First-principles data

Q: What does r2SCAN+rVV10 give for the band of the symmetric Mo-O stretch of O bonded to Hf and Mo (mixed with the bend of OH bonded to two Hf; 2 modes per cell) at the reacting site after the step O-H* + MoO2Cl2 → O-MoO2Cl* + HCl on amorphous HfO2 with 6.7 OH per nm² (1.2 nm² cell) (remark: such values missed their lab check in r2SCAN+rVV10; one small patch, and a learned potential made the glass; the product may have lower forms)?
A: The intensity-weighted ⟨ν̃_harm⟩ is 856 cm^-1 and the vibrational wavenumber in the harmonic approximation with hydrogen exchanged for deuterium is 773 cm^-1.

Task: estimate the PBEsol result for the band of the symmetric C-H stretch of CH3 bonded to O (3 modes per cell) at the reacting site before the step O-Hf(OMe)3* → O-HfH(OMe)2* + H2C=O (earlier: Hf(OMe)4 monomer binds at O-H and loses OMe as MeOH) on OH-terminated α-cristobalite SiO₂(101) with 4.9 single Si-OH groups per nm² (A_cell = 1.6 nm²) (remark: not checked against measurements; rough, from few k-points).
Answer: infrared intensity per cell, sum of the two in-plane polarizations 130 km/mol